First-principles data

| crystal | symmetry | case | method | remark | result |
|---|---|---|---|---|---|
| Ge2SeTe(010) slab | Cm, no. 8 | 10.1 Å film | rev-vdW-DF2 | - | EA 4.3 eV |
| Zr2Rh3Si | R-3m, no. 166 | - | r2SCAN-L | - | density of states within about 0.4 eV of the Fermi energy 0.720 states/eV per atom |
| spinel ZnGa2O4 | Fd-3m | - | DD-r2SCANH | - | calculated largest gap near E_F 5.644 eV; calculated electronic gap between occupied and empty levels 5.644 eV |
| CrRu3Al2 | Cmmm, no. 65 | - | MACE-MPA-0 (machine-learned potential) | - | Hill-averaged shear modulus G_H 129.1 GPa; Hill-averaged Young's modulus 327.1 GPa; Poisson's ratio (Voigt–Reuss–Hill average) 0.267; v_L (polycrystal) 6.939 km/s; transverse wave speed c_T in a polycrystalline solid 3.915 km/s; elastic Debye temperature θ_D 545.3 K |
| Sr2IrPt3Ga4 | P-4m2, no. 115 | neutral Ga on the Pt site (Ga_Pt) (4-fold site), 30-atom cell | HSE06 | - | density of states within about 0.4 eV of the Fermi energy 0.376 states/eV per atom |
| Cd3SeTe2 | Cm, no. 8 | As atom occupying a Te lattice site (As_Te) (site 3 of 4), 1 in 12 | HSE06 | - | energy of substitution 2.0 eV |
| CsO3 | P2_1/c, no. 14 | - | HSE06 | doubtful: it includes the strain energy of another functional's geometry | formation enthalpy -0.4 eV per atom |
| Ba2HgAsBi(110) slab | Cmc2_1, no. 36 | 9.2 Å film | r²SCAN | - | VBM depth below vacuum 2.6 eV |
| HgZn4Te5 | Imm2, no. 44 | - | HSE06 | - | calculated VBM–CBM gap 1.5 eV |
| YNiSiN | - | slab model of the (100) surface, about 7 Å thick (on the ordered crystal's own axes), with Co for the outermost Ni | HSE06 | - | work function 3.5 eV |
| CoNi2Cu5 | R3m | (11-20) surface, 5.0 Å film | PBEsol | - | net magnetic moment μ 0.3 Bohr magnetons per atom |
| Bi8S9O3 | P1, no. 1 | - | PBEsol | - | formation enthalpy -0.5 eV per atom |
| X1-Lu2SiO5 | - | W atom occupying a Lu lattice site (W_Lu) (site 2 of 2), 1 in 8 | mBEEF | doubtful: it includes the strain energy of another functional's geometry | energy of substitution 8.6 eV |
| CdZnSSe | R3m, no. 160 | neutral S vacancy defect (v_S) (site 3 of 4), 48-atom cell, from the pure elements | LDA | doubtful: it includes the strain energy of another functional's geometry | formation energy E_f 3.0 eV |
| Ti2PdSi2 | P4/mbm, no. 127 | neutral Pd vacancy defect (v_Pd), 30-atom cell, from the pure elements | PBEsol | - | formation energy E_f 3.2 eV |
| LuB12(001) slab | Fm-3m, no. 225 | 7.4 Å film | r2SCAN+rVV10 | - | surface energy per unit area 4.3 J/m2 |
| TiNbV4 | F-43m, no. 216 | Ta atom occupying a Nb lattice site (Ta_Nb), 1 in 4 | r2SCAN+SOC | - | density of states within about 0.4 eV of the Fermi energy 1.667 states/eV per atom |
| orthorhombic MgSiN2 | - | Ge atom occupying a N lattice site (Ge_N) (site 2 of 2), 1 in 16 | PBEsol | - | energy of substitution 6.7 eV |
| NdAuSb2 | P4/nmm, no. 129 | - | PBEsol | - | density of states within about 0.2 eV of the Fermi energy 1.341 states/eV per atom; spin polarization near the Fermi level 69.80 %; maximum site-projected spin moment 3.208 μ_B |
| NiTe(100) slab | I4/m, no. 87 | 9.0 Å film | PBEsol | - | surface energy per unit area 0.7 J/m2 |
| BaLaPd2As2 | P-3m1, no. 164 | neutral Ba vacancy defect (v_Ba), 24-atom cell, from the pure elements | BEEF-vdW | doubtful: it includes the strain energy of another functional's geometry | formation energy E_f 3.8 eV |
| ScAuAg(100) slab | P4/nmm, no. 129 | 5.3 Å film | HSE06 | - | work function 3.8 eV |
| InGeS3 | - | Zn substituting for In in a sheet, 1 in 8 | r²SCAN | - | work function 6.5 eV |
| Ag2HgSiS3Te | Cm, no. 8 | - | PET-MAD-S 1.6 (machine-learned potential) | - | Hill-averaged shear modulus G_H 15.68 GPa; Hill-averaged Young's modulus 42.32 GPa; Poisson's ratio (Voigt–Reuss–Hill average) 0.349; v_L (polycrystal) 3.439 km/s; transverse wave speed c_T in a polycrystalline solid 1.655 km/s; elastic Debye temperature θ_D 191.4 K |